First-principles data

Within r²SCAN, MnCN2 (P63/mmc) is found to have a density of 3.48 g/cm³, an energy above competing phases of -12 meV/atom and a cohesive energy of 5.41 eV/atom.

Within r²SCAN, Ta4Co2N (Fd-3m) is found to have a magnetic moment of 0.4 μB/atom.

orthorhombic magnesium germanium phosphide (MgGeP2) (Pna2_1) was studied in r2SCAN+rVV10, where its calculated gap's slope with the logarithm of the volume equals -0.43 eV, its gap's slope with pressure equals 6.0 meV per GPa and its calculated least direct gap's slope with the logarithm of the volume equals -0.83 eV.

Within r²SCAN, orthorhombic BBe3F3O3 (Cmc2_1) is found to have an energy above competing phases of 20 meV/atom.

Re2Se3S (P-1) was studied in an optimally tuned hybrid with spin-orbit coupling, where its calculated band gap equals 1.4 eV.

Within r2SCAN+rVV10, orthorhombic BeCa2N2 (Ibam) is found to have a formation energy of -1.1 eV/atom.

tetragonal Mn2NiO6 (P4_2/mnm) was studied in r2SCAN+U, where its formation energy equals -1.4 eV/atom.

tetragonal ordered LiGe0.5Si0.5 (P4/mmm) was studied in r²SCAN, where its density equals 3.25 g/cm³, its energy above competing phases equals 94 meV/atom, its cohesive energy equals 3.11 eV/atom and its states at Fermi level equals 0.27 per eV per atom.

CsSbBr6 (F-43m) was studied in HSE06, where its calculated least direct gap equals 1.46 eV.

Within PBEsol, cubic C4MgTa3 (Pm-3m) is found to have a magnetic moment of 0.0 μB/atom.

orthorhombic AsP3Si2Zn2 (P222_1) was studied in r2SCANh, where its calculated least direct gap equals 1.81 eV, its density equals 3.78 g/cm³ and its energy above competing phases equals 6 meV/atom.

monoclinic Cr2FeKTe3 (P2_1/m) was studied in PBE, where its magnetic moment equals 0.0 μB/atom.

orthorhombic EuPdTl2 (Cmcm) was studied in PBE, where its density equals 10.75 g/cm³, its energy above competing phases equals 13 meV/atom, its cohesive energy equals 2.85 eV/atom and its states at Fermi level equals 0.70 per eV per atom.

tetragonal CoGaN2 (I-42d) was studied in r²SCAN, where its density equals 5.91 g/cm³, its energy above competing phases equals 242 meV/atom, its cohesive energy equals 4.37 eV/atom and its states at Fermi level equals 0.28 per eV per atom.

CsCu3O2 (P-3m1) was studied in HSE06, on r2SCAN's cells, where its HSE06 gap's slope with pressure equals -61.1 meV per GPa.

monoclinic Br3GaSi (P2/m) was studied in r2SCAN+rVV10, where its calculated band gap equals 1.1 eV.